Simulation summary

According to r²SCAN+U, MgVF4 (Cmmm) has a magnetic moment of 0.00 μ_B/atom.
According to r2SCAN, NiRh2S4 (Fd-3m) has a magnetic moment of 0.00 μ_B/atom.
At the r²SCAN+U level, SrZnNiF6 (P-31c, #163) shows a magnetic moment of 0.22 μ_B/atom.
According to r²SCAN+U, Mg3VO4 (Cmmm) has a magnetic moment of 0.00 μ_B/atom.